{"formula": "Fe2Co", "sg": "C2/m", "xc": "PBEsol+SOC", "magnetic moment [μB/atom]": 2.28}
{"formula": "Mg2BeN2", "sg": "I4/mmm", "xc": "DFT (r2SCAN)", "remark": "without LO-TO splitting", "top zone-centre optical mode [cm-1]": 1290}